compound	symmetry	case	method	remark	result
ordered W<sub>0.5</sub>Mo<sub>0.5</sub>SSe	P3m1	biaxial ε<sub>∥</sub> = -3.6%, (0001) plane	PBE+D3(BJ)	-	lattice strain perpendicular to the (0001) planes 1.334 %
ordered Mg<sub>0.5</sub>Zn<sub>0.5</sub>O	P-4m2	[100]–[001] shear strain: +5.4%	LDA	-	wavenumber of the lowest-lying optical phonon at the Brillouin zone centre (negative if imaginary) 186.0 cm^-1; average electronic part of the relative permittivity 3.725; direction-averaged n(0) 1.930
Co1 Cr1 Ge2	P2<sub>1</sub>	uniaxial strain ∥ [001]: -1%	PET-OMat-S (machine-learned potential)	-	energy difference ΔE with respect to the unstrained lattice 0.689 meV atom⁻¹; tension-positive uniaxial stress -1.724 GPa
Ge2 Pd3 Pt1 Si2	Pm	-	r²SCAN	-	shortest Pt–neighbor distance in the first coordination shell 2.406 Å; longest Pt–X distance (X = first-shell neighbor) 2.967 Å
cubic spinel AgIn<sub>5</sub>S<sub>8</sub>	F-43m	biaxial ε<sub>∥</sub> = -1%, (001) plane	PBEsol	doubtful: the gap is so narrow that the bands may be crossed or inverted	calculated smallest valence-to-conduction band gap at the same k-point 0.130 eV
Cd2SeS	F-43m	-	PBE	-	energy relative to the P-4m2 ordering 1.956 meV atom⁻¹
C1 Cr1 N1 Ti1	P4/mmm	-	PBE	-	electronic density of states near the Fermi level (within about 0.2 eV) 0.710 states/eV per atom; average electron speed at the Fermi level 2.930 10⁵ m/s; spin polarisation near the Fermi level 41.13 %; largest local magnetic moment (spin contribution) 1.501 μ_B
tungsten(IV) sulfide (WS<sub>2</sub>)	P6<sub>3</sub>/mmc	uniaxial strain ∥ [1-100]: +4.5%	GFN1-xTB (tight binding)	-	wavenumber of the lowest-lying optical phonon at the Brillouin zone centre (negative if imaginary) 21.02 cm^-1
Br2 Ca6 Cl1 Sb3	P31m	-	r²SCAN	-	m<sub>e</sub>* 0.35 m_0
Br4 Cu1 In1	C2/m	-	LDA (VWN)	-	calculated smallest valence-to-conduction band gap at the same k-point 0.327 eV
WSiC2	P63mc	-	PET-MAD-S 1.6 (machine-learned potential)	-	volume 11.4 Å³/atom
zinc silicon nitride (ZnSiN<sub>2</sub>)	P-6m2	-	revTPSS	-	electronic density of states near the Fermi level (within about 0.2 eV) 0.264 states/eV per atom; average electron speed at the Fermi level 5.132 10⁵ m/s